Simulation summary

When Ca6MnN5 (space group P63/mcm, no. 193) (ferromagnetically ordered) is calculated with PBE+U, the maximum spin magnetic moment on a single atom is 1.723 Bohr magnetons.

We ran DFT (r2SCAN) on ordered Mg0.75Zn0.25O (space group R-3m, no. 166) (remark: doubtful: it includes the strain energy of another functional's geometry) and found that its energy per atom referenced to the C2/m structure is 2.92 meV atom⁻¹.

We ran DFT (LDA) on ordered Si0.5Ge0.5 (space group P3m1, no. 156) (shear strain of +2.25% between the [1-100] and [0001] directions) (remark: doubtful: the gap is so narrow that the bands may be inverted) and found that its effective mass of electrons is 0.23 mₑ.

We ran MACE-MPA-0 (machine-learned potential) on Co3Li2O8Sb (space group R-3m, no. 166) and found that its volume per atom is 10.1 Å³ per atom.

When a freestanding sheet of PPbS3 is calculated with DFT (PBEsol), the CBM depth below vacuum is 4.37 eV.

When SrTi2GeO6 (space group P4/mmm) (at 4 GPa) is calculated with DFT (PBEsol), the volume per atom is 11.3 Å³ per atom.

When Co3Fe2Ni3 (space group P-4m2, no. 115) (+2.25% (001) biaxial strain, out-of-plane dimension fixed) is calculated with DFT (PBEsol), the mean NN distance is 2.476 Å, the shortest bond length from Ni to its first coordination sphere is 2.478 Å and the maximum distance from Ni to its first-shell neighbors is 2.533 Å.

We ran LAK on Ni2Pd2GeSi3 (space group Pm) (on the lattice of Pt2Pd2GeSi3) and found that its density of states within about 0.2 eV of the Fermi energy is 0.310 states/eV per atom.

We ran DFT (PBE) on ordered Ge0.5Si0.5O2 (space group P21, no. 4) and found that its volume per atom is 14.2 Å³ per atom.

In the lab, unstrained GaInO3 (β-Ga2O3 type, C2/m) shows a band gap of 3.3 eV (approximate). We ran HSE06@PBE on GaInO3 (space group R3c, no. 161) ((11-20)-plane biaxial strain: -1.6%) and found that its theoretical lowest direct band-gap energy E_dir is 3.474 eV.

When Lu2Ni12AsP6 (space group Pm) is calculated with DFT (PBE), the maximum spin magnetic moment on a single atom is 0.000 Bohr magnetons.

When SnGeO4 (space group Cmmm) (+3% biaxial strain in the (010) plane, other dimensions held) is calculated with DFT (PBE), the mean NN distance is 2.006 Å, the shortest bond length from O to its first coordination sphere is 1.977 Å and the maximum distance from O to its first-shell neighbors is 2.113 Å.